Computed values

With PET-OMat-S (machine-learned potential), we obtain for AlInCu2S4 (I-4) (+2% biaxial strain in the (001) plane) an energy relative to the unstrained structure of 3.764 meV atom⁻¹ and an avg. in-plane stress (+ = tension) of 1.473 GPa.
With MACE-MPA-0+D3(BJ) (machine-learned potential), we obtain for ordered Ge0.5Si2.5N4 (Pm) (+2% biaxial strain in the (001) plane) an energy relative to the unstrained structure of 11.34 meV atom⁻¹ and an avg. in-plane stress (+ = tension) of 8.242 GPa.
With GGA-PBEsol, we obtain for NaKGeF6 (F-43m) (-1% biaxial strain in the (001) plane) an energy relative to the unstrained structure of 1.215 meV atom⁻¹ and an avg. in-plane stress (+ = tension) of -0.890 GPa.
Calculations on CdI2-type SnSe2 (+1% uniaxial strain along [1-100]) with r2SCAN+rVV10 yield an energy relative to the unstrained structure of 0.759 meV atom⁻¹ and a stress along the uniaxial loading direction (positive for tension) of 0.983 GPa.
Calculations on cubic ZnTe (+1% biaxial strain in the (001) plane) with bond-order (force field) yield an energy relative to the unstrained structure of 1.097 meV atom⁻¹ and an avg. in-plane stress (+ = tension) of 0.627 GPa.
With MACE-MPA-0 (machine-learned potential), we obtain for Fe7Ni (Im-3m) (+3% uniaxial strain along [110]) an energy relative to the unstrained structure of 7.848 meV atom⁻¹ and a stress along the uniaxial loading direction (positive for tension) of 7.156 GPa.
With Tersoff (force field), we obtain for Ge5Si9 (R3m) (-4.5% biaxial strain in the (0001) plane, other dimensions held) an energy relative to the unstrained structure of 65.61 meV atom⁻¹ and an avg. in-plane stress (+ = tension) of -12.24 GPa.
With GGA-PBE, we obtain for Ru2MoTi (P4/mmm) (+3% uniaxial strain along [001]) (remark: doubtful) an energy relative to the unstrained structure of 7.615 meV atom⁻¹.
With GGA-PBE, we obtain for C (Fd-3m) (+2.4% biaxial strain in the (001) plane) an energy relative to the unstrained structure of 22.03 meV atom⁻¹ and an avg. in-plane stress (+ = tension) of 24.32 GPa.
Calculations on H4MgZnO4 (C2/m) (+1.5% uniaxial strain along [010], other dimensions held) with PET-OMat-S+D3(BJ) (machine-learned potential) yield an energy relative to the unstrained structure of 0.873 meV atom⁻¹ and a stress along the uniaxial loading direction (positive for tension) of 2.282 GPa.
With rev-vdW-DF2, we obtain for 2H-MoTe2 (-1% biaxial strain in the (0001) plane) an energy relative to the unstrained structure of 2.559 meV atom⁻¹ and an avg. in-plane stress (+ = tension) of -1.563 GPa.
With GGA-PBEsol, we obtain for AlInO3 (R3m) (-2.25% biaxial strain in the (10-10) plane) an energy relative to the unstrained structure of 10.74 meV atom⁻¹ and an avg. in-plane stress (+ = tension) of -7.037 GPa.
Calculations on Sn2PbSi (R3m) (+1% uniaxial strain along [0001]) with MACE-MPA-0 (machine-learned potential) yield an energy relative to the unstrained structure of 0.447 meV atom⁻¹ and a stress along the uniaxial loading direction (positive for tension) of 0.437 GPa.
With rigid-ion Morse (force field), we obtain for Ti2SrBaO6 (Fm-3m) (+3% biaxial strain in the (001) plane) an energy relative to the unstrained structure of 14.69 meV atom⁻¹ and an avg. in-plane stress (+ = tension) of 6.026 GPa.
With rigid-ion Morse (force field), we obtain for ilmenite-type ZnSnO3 (R-3) (+0.5% biaxial strain in the (10-10) plane) an energy relative to the unstrained structure of 0.446 meV atom⁻¹ and an avg. in-plane stress (+ = tension) of 1.263 GPa.
With PET-OMAD-S (machine-learned potential), we obtain for high-temperature clinoenstatite (MgSiO3) (+2% uniaxial strain along [010]) an energy relative to the unstrained structure of 1.571 meV atom⁻¹ and a stress along the uniaxial loading direction (positive for tension) of 2.307 GPa.
With SevenNet-l3i5 (machine-learned potential), we obtain for BaSrHfZrO6 (F-43m) (-2% biaxial strain in the (001) plane) an energy relative to the unstrained structure of 13.83 meV atom⁻¹ and an avg. in-plane stress (+ = tension) of -7.805 GPa.
With MACE-MPA-0 (machine-learned potential), we obtain for InGaNSb (P3m1) (-3% biaxial strain in the (0001) plane, other dimensions held) an energy relative to the unstrained structure of 15.11 meV atom⁻¹ and an avg. in-plane stress (+ = tension) of -3.784 GPa.
Calculations on WTiN (P3m1) (+1.5% uniaxial strain along [0001]) with PET-OMAD-S (machine-learned potential) yield an energy relative to the unstrained structure of 2.100 meV atom⁻¹ and a stress along the uniaxial loading direction (positive for tension) of 3.917 GPa.
With PET-MAD-S 1.6 (machine-learned potential), we obtain for Cs2AgBiBr6 (Fm-3m) (-2.4% biaxial strain in the (001) plane) an energy relative to the unstrained structure of 6.437 meV atom⁻¹ and an avg. in-plane stress (+ = tension) of -1.287 GPa.
Calculations on ordered W0.5Mo0.5 (Pmm2) (+1.2% uniaxial strain along [010]) with PET-OMAD-S (machine-learned potential) yield an energy relative to the unstrained structure of 1.902 meV atom⁻¹ and a stress along the uniaxial loading direction (positive for tension) of 3.262 GPa.
Calculations on AlSc4N5 (I4/m) (+1.5% uniaxial strain along [001], other dimensions held) with PET-MAD-S 1.6 (machine-learned potential) yield an energy relative to the unstrained structure of 2.703 meV atom⁻¹ and a stress along the uniaxial loading direction (positive for tension) of 5.320 GPa.
With PET-OMat-S (machine-learned potential), we obtain for Cu6Au (R-3m) (-1% uniaxial strain along [0001]) an energy relative to the unstrained structure of 0.640 meV atom⁻¹ and a stress along the uniaxial loading direction (positive for tension) of -1.584 GPa.
With PET-OMat-S (machine-learned potential), we obtain for Fe7Cr5Y (Imm2) (+1% biaxial strain in the (001) plane) an energy relative to the unstrained structure of 2.073 meV atom⁻¹ and an avg. in-plane stress (+ = tension) of 2.644 GPa.
Calculations on Zn5Se4Te (I-4m2) (-2% biaxial strain in the (100) plane) with GGA-PBE yield an energy relative to the unstrained structure of 6.820 meV atom⁻¹ and an avg. in-plane stress (+ = tension) of -2.135 GPa.
With r²SCAN, we obtain for 2H-GaCuO2 (P6_3/mmc) (-1% biaxial strain in the (0001) plane) an energy relative to the unstrained structure of 2.158 meV atom⁻¹ and an avg. in-plane stress (+ = tension) of -3.230 GPa.
Calculations on Hg2AgAu (Pmm2) (-2.25% biaxial strain in the (001) plane) with vdW-DF-cx (remark: doubtful: it includes the strain energy of another functional's geometry) yield an energy relative to the unstrained structure of 8.781 meV atom⁻¹.
Calculations on Pt6GeSi2 (P-6) (+1% uniaxial strain along [0001]) with PET-OMat-S (machine-learned potential) yield an energy relative to the unstrained structure of 0.583 meV atom⁻¹ and a stress along the uniaxial loading direction (positive for tension) of 1.185 GPa.
Calculations on Sn3TiS4Se4 (C2/m) (+2.4% uniaxial strain along [001], other dimensions held) with PET-OMat-S (machine-learned potential) yield an energy relative to the unstrained structure of 3.165 meV atom⁻¹ and a stress along the uniaxial loading direction (positive for tension) of 1.626 GPa.
With GGA-PBEsol, we obtain for AlGaIn2O6 (R3) (+3% biaxial strain in the (11-20) plane) an energy relative to the unstrained structure of 17.20 meV atom⁻¹ and an avg. in-plane stress (+ = tension) of 8.370 GPa.
Calculations on AlGa4InSb6 (Cm) (+3% biaxial strain in the (001) plane) with PET-OMat-S (machine-learned potential) yield an energy relative to the unstrained structure of 13.01 meV atom⁻¹ and an avg. in-plane stress (+ = tension) of 2.147 GPa.
With rev-vdW-DF2, we obtain for PtSnSe4 (P2/c) (-2.4% uniaxial strain along [010], other dimensions held) an energy relative to the unstrained structure of 5.835 meV atom⁻¹ and a stress along the uniaxial loading direction (positive for tension) of -3.247 GPa.